DFT results

Within HSEsol, a neutral vacancy on the selenium sublattice (V_Se) (next to 3 W) in WMoSe₂Te₂ (P3m1, #156) (24-atom cell) is found to have a calculated largest spacing between adjacent energy levels near the Fermi level of 0.788 eV and a calculated HOMO-LUMO energy gap ΔE_HL of 0.788 eV.
Within RPBE+D3, SbAlSe₃ (P3m1, #156) is found to have a calculated largest spacing between adjacent energy levels near the Fermi level of 0.917 eV and a calculated HOMO-LUMO energy gap ΔE_HL of 0.917 eV.
Within GGA-PBEsol, manganese-site gallium (Ga_Mn) in ilmenite-type MnGeO₃ (R-3, #148) (1 in 8) (remark: doubtful: the moment doesn't fit the electron count, so bands are partly filled on this k-mesh) is found to have a calculated largest spacing between adjacent energy levels near the Fermi level of 0.502 eV and a calculated HOMO-LUMO energy gap ΔE_HL of 0.000 eV.
Bromine-site tellurium (Te_Br) in a sheet of AuBr (5.56% Te) was studied in HSE (remark: doubtful: the cells may differ in a second way, such as a distortion that only some of them made, so their differences needn't come from the stated change), where its calculated largest spacing between adjacent energy levels near the Fermi level equals 2.016 eV, its calculated HOMO-LUMO energy gap ΔE_HL equals 0.784 eV, its total spin moment m_s of the cell equals 1 μ_B and its largest atomic spin magnetic moment equals 0.315 μ_B.